Computed values

At the r²SCAN level, Ba₂Zn₂Sb₂O [P6₃/mmc, #194] shows a r2SCAN phonon thermal conductivity in the a direction at 300 K from Boltzmann transport theory of 3.20 W/(m·K), a r2SCAN lattice thermal conductivity κL in the b direction at 300 K from the phonon Boltzmann equation of 3.20 W/(m·K), a lattice thermal conductivity κL in the c direction at 300 K from the phonon BTE with the r2SCAN functional of 2.33 W/(m·K), a r2SCAN BTE mean free path Λ50 at 50% thermal conductivity accumulation at 300 K of 19.7 nm, an isotopically pure average lattice thermal conductivity at 300 K (r2SCAN, BTE) of 2.95 W/(m·K) and a relative weight of four-phonon processes in the scattering of heat-conducting phonons at 300 K (r2SCAN Boltzmann transport) of 7.3 %. At the r2SCAN+rVV10 level, ordered InSb₀.₅As₀.₅ [I4̄2d, #122] (remark: without scattering by electrons) shows a r2SCAN phonon thermal conductivity in the a direction at 300 K from Boltzmann transport theory of 12.68 W/(m·K), a r2SCAN lattice thermal conductivity κL in the b direction at 300 K from the phonon Boltzmann equation of 12.68 W/(m·K), a lattice thermal conductivity κL in the c direction at 300 K from the phonon BTE with the r2SCAN functional of 12.13 W/(m·K), an isotopically pure average lattice thermal conductivity at 300 K (r2SCAN, BTE) of 12.52 W/(m·K) and a r2SCAN Boltzmann-transport lattice thermal conductivity κl along the best-conducting direction at 300 K of 12.68 W/(m·K). At the r2SCAN+D4 level, SiS [Cmc2₁, #36] shows a r2SCAN phonon thermal conductivity in the a direction at 300 K from Boltzmann transport theory of 16.13 W/(m·K), a r2SCAN lattice thermal conductivity κL in the b direction at 300 K from the phonon Boltzmann equation of 0.88 W/(m·K), a lattice thermal conductivity κL in the c direction at 300 K from the phonon BTE with the r2SCAN functional of 14.31 W/(m·K), a relative weight of four-phonon processes in the scattering of heat-conducting phonons at 300 K (r2SCAN Boltzmann transport) of 23.7 %, a r2SCAN BTE mean free path Λ50 at 50% thermal conductivity accumulation at 300 K of 17.3 nm and an isotopically pure average lattice thermal conductivity at 300 K (r2SCAN, BTE) of 10.56 W/(m·K). According to r²SCAN, LuAuO₂ [R3̄m, #166] has a r2SCAN phonon thermal conductivity in the a direction at 300 K from Boltzmann transport theory of 8.31 W/(m·K), a r2SCAN lattice thermal conductivity κL in the b direction at 300 K from the phonon Boltzmann equation of 8.31 W/(m·K), a lattice thermal conductivity κL in the c direction at 300 K from the phonon BTE with the r2SCAN functional of 6.81 W/(m·K), a r2SCAN BTE mean free path Λ50 at 50% thermal conductivity accumulation at 300 K of 23.7 nm, an isotopically pure average lattice thermal conductivity at 300 K (r2SCAN, BTE) of 7.81 W/(m·K) and a relative weight of four-phonon processes in the scattering of heat-conducting phonons at 300 K (r2SCAN Boltzmann transport) of 23.2 %. At the r²SCAN level, MgGeP₂ [I4̄2d, #122] shows a r2SCAN phonon thermal conductivity in the a direction at 300 K from Boltzmann transport theory of 22.56 W/(m·K), a r2SCAN lattice thermal conductivity κL in the b direction at 300 K from the phonon Boltzmann equation of 22.56 W/(m·K), a lattice thermal conductivity κL in the c direction at 300 K from the phonon BTE with the r2SCAN functional of 25.80 W/(m·K), a r2SCAN BTE mean free path Λ50 at 50% thermal conductivity accumulation at 300 K of 194.6 nm, an isotopically pure average lattice thermal conductivity at 300 K (r2SCAN, BTE) of 24.97 W/(m·K) and a relative weight of four-phonon processes in the scattering of heat-conducting phonons at 300 K (r2SCAN Boltzmann transport) of 6.4 %. At the r2SCAN+rVV10 level, lisiguangite (BiCuPtS₃) shows a r2SCAN phonon thermal conductivity in the a direction at 300 K from Boltzmann transport theory of 2.75 W/(m·K), a r2SCAN lattice thermal conductivity κL in the b direction at 300 K from the phonon Boltzmann equation of 3.55 W/(m·K), a lattice thermal conductivity κL in the c direction at 300 K from the phonon BTE with the r2SCAN functional of 2.31 W/(m·K), a r2SCAN BTE mean free path Λ50 at 50% thermal conductivity accumulation at 300 K of 61.7 nm, an isotopically pure average lattice thermal conductivity at 300 K (r2SCAN, BTE) of 2.90 W/(m·K) and a relative weight of four-phonon processes in the scattering of heat-conducting phonons at 300 K (r2SCAN Boltzmann transport) of 10.4 %. At the r²SCAN level, Li₂Mn₃O₇ [P1̄, #2] (remark: without scattering by spins) shows a r2SCAN phonon thermal conductivity in the a direction at 300 K from Boltzmann transport theory of 9.54 W/(m·K), a r2SCAN lattice thermal conductivity κL in the b direction at 300 K from the phonon Boltzmann equation of 10.89 W/(m·K), a lattice thermal conductivity κL in the c direction at 300 K from the phonon BTE with the r2SCAN functional of 19.91 W/(m·K), an isotopically pure average lattice thermal conductivity at 300 K (r2SCAN, BTE) of 15.15 W/(m·K) and a r2SCAN Boltzmann-transport lattice thermal conductivity κl along the best-conducting direction at 300 K of 21.54 W/(m·K). According to r²SCAN, NaAgGa₂O₄ [I4̄, #82] has a r2SCAN phonon thermal conductivity in the a direction at 300 K from Boltzmann transport theory of 3.49 W/(m·K), a r2SCAN lattice thermal conductivity κL in the b direction at 300 K from the phonon Boltzmann equation of 3.49 W/(m·K), a lattice thermal conductivity κL in the c direction at 300 K from the phonon BTE with the r2SCAN functional of 3.01 W/(m·K), a r2SCAN BTE mean free path Λ50 at 50% thermal conductivity accumulation at 300 K of 26.3 nm, an isotopically pure average lattice thermal conductivity at 300 K (r2SCAN, BTE) of 3.34 W/(m·K) and a relative weight of four-phonon processes in the scattering of heat-conducting phonons at 300 K (r2SCAN Boltzmann transport) of 17.0 %. According to r²SCAN, W₂SbAs₃O₁₂ [Pm, #6] has a r2SCAN phonon thermal conductivity in the a direction at 300 K from Boltzmann transport theory of 4.04 W/(m·K), a r2SCAN lattice thermal conductivity κL in the b direction at 300 K from the phonon Boltzmann equation of 7.18 W/(m·K), a lattice thermal conductivity κL in the c direction at 300 K from the phonon BTE with the r2SCAN functional of 4.34 W/(m·K), a r2SCAN BTE mean free path Λ50 at 50% thermal conductivity accumulation at 300 K of 20.7 nm, an isotopically pure average lattice thermal conductivity at 300 K (r2SCAN, BTE) of 5.19 W/(m·K) and a relative weight of four-phonon processes in the scattering of heat-conducting phonons at 300 K (r2SCAN Boltzmann transport) of 5.9 %. At the r²SCAN level, Ga2TeS2 [I41md] shows a r2SCAN phonon thermal conductivity in the a direction at 300 K from Boltzmann transport theory of 4.28 W/(m·K), a r2SCAN lattice thermal conductivity κL in the b direction at 300 K from the phonon Boltzmann equation of 4.28 W/(m·K), a lattice thermal conductivity κL in the c direction at 300 K from the phonon BTE with the r2SCAN functional of 4.36 W/(m·K), a r2SCAN BTE mean free path Λ50 at 50% thermal conductivity accumulation at 300 K of 204.4 nm, an isotopically pure average lattice thermal conductivity at 300 K (r2SCAN, BTE) of 4.37 W/(m·K) and a relative weight of four-phonon processes in the scattering of heat-conducting phonons at 300 K (r2SCAN Boltzmann transport) of 12.0 %. At the r2SCAN+rVV10 level, SiS2 [P21/c] shows a r2SCAN phonon thermal conductivity in the a direction at 300 K from Boltzmann transport theory of 0.90 W/(m·K), a r2SCAN lattice thermal conductivity κL in the b direction at 300 K from the phonon Boltzmann equation of 2.51 W/(m·K), a lattice thermal conductivity κL in the c direction at 300 K from the phonon BTE with the r2SCAN functional of 2.93 W/(m·K), a r2SCAN BTE mean free path Λ50 at 50% thermal conductivity accumulation at 300 K of 11.2 nm, an isotopically pure average lattice thermal conductivity at 300 K (r2SCAN, BTE) of 2.14 W/(m·K) and a relative weight of four-phonon processes in the scattering of heat-conducting phonons at 300 K (r2SCAN Boltzmann transport) of 15.3 %. According to r²SCAN, HgIn₂O₄ [Fd3̄m, #227] has a r2SCAN phonon thermal conductivity in the a direction at 300 K from Boltzmann transport theory of 4.29 W/(m·K), a r2SCAN lattice thermal conductivity κL in the b direction at 300 K from the phonon Boltzmann equation of 4.29 W/(m·K), a lattice thermal conductivity κL in the c direction at 300 K from the phonon BTE with the r2SCAN functional of 4.29 W/(m·K), a r2SCAN BTE mean free path Λ50 at 50% thermal conductivity accumulation at 300 K of 8.3 nm, an isotopically pure average lattice thermal conductivity at 300 K (r2SCAN, BTE) of 4.29 W/(m·K) and a relative weight of four-phonon processes in the scattering of heat-conducting phonons at 300 K (r2SCAN Boltzmann transport) of 8.6 %. According to r²SCAN, ZnHfN₂ [P3m1, #156] has a r2SCAN phonon thermal conductivity in the a direction at 300 K from Boltzmann transport theory of 9.48 W/(m·K), a r2SCAN lattice thermal conductivity κL in the b direction at 300 K from the phonon Boltzmann equation of 9.48 W/(m·K), a lattice thermal conductivity κL in the c direction at 300 K from the phonon BTE with the r2SCAN functional of 7.05 W/(m·K), a r2SCAN BTE mean free path Λ50 at 50% thermal conductivity accumulation at 300 K of 32.8 nm, an isotopically pure average lattice thermal conductivity at 300 K (r2SCAN, BTE) of 8.78 W/(m·K) and a relative weight of four-phonon processes in the scattering of heat-conducting phonons at 300 K (r2SCAN Boltzmann transport) of 8.7 %. At the r²SCAN level, perovskite LaRhO₃ shows a r2SCAN phonon thermal conductivity in the a direction at 300 K from Boltzmann transport theory of 6.15 W/(m·K), a r2SCAN lattice thermal conductivity κL in the b direction at 300 K from the phonon Boltzmann equation of 5.89 W/(m·K), a lattice thermal conductivity κL in the c direction at 300 K from the phonon BTE with the r2SCAN functional of 6.39 W/(m·K), a r2SCAN BTE mean free path Λ50 at 50% thermal conductivity accumulation at 300 K of 30.8 nm, an isotopically pure average lattice thermal conductivity at 300 K (r2SCAN, BTE) of 6.16 W/(m·K) and a relative weight of four-phonon processes in the scattering of heat-conducting phonons at 300 K (r2SCAN Boltzmann transport) of 6.7 %. Experiment gives it a thermal conductivity of 1.5 W/(m K) (GdFeO3 type, polycrystal, 300 K). At the r²SCAN level, MnAl₂O₄ spinel [Fd3̄m, #227] (remark: without scattering by spins) shows a r2SCAN phonon thermal conductivity in the a direction at 300 K from Boltzmann transport theory of 17.30 W/(m·K), a r2SCAN lattice thermal conductivity κL in the b direction at 300 K from the phonon Boltzmann equation of 17.30 W/(m·K), a lattice thermal conductivity κL in the c direction at 300 K from the phonon BTE with the r2SCAN functional of 17.30 W/(m·K), an isotopically pure average lattice thermal conductivity at 300 K (r2SCAN, BTE) of 17.32 W/(m·K) and a r2SCAN Boltzmann-transport lattice thermal conductivity κl along the best-conducting direction at 300 K of 17.30 W/(m·K). According to r²SCAN, NaY(SeO₃)₂ [Pna2₁, #33] has a r2SCAN phonon thermal conductivity in the a direction at 300 K from Boltzmann transport theory of 1.01 W/(m·K), a r2SCAN lattice thermal conductivity κL in the b direction at 300 K from the phonon Boltzmann equation of 1.00 W/(m·K), a lattice thermal conductivity κL in the c direction at 300 K from the phonon BTE with the r2SCAN functional of 1.70 W/(m·K), a r2SCAN BTE mean free path Λ50 at 50% thermal conductivity accumulation at 300 K of 12.4 nm, an isotopically pure average lattice thermal conductivity at 300 K (r2SCAN, BTE) of 1.25 W/(m·K) and a relative weight of four-phonon processes in the scattering of heat-conducting phonons at 300 K (r2SCAN Boltzmann transport) of 21.2 %.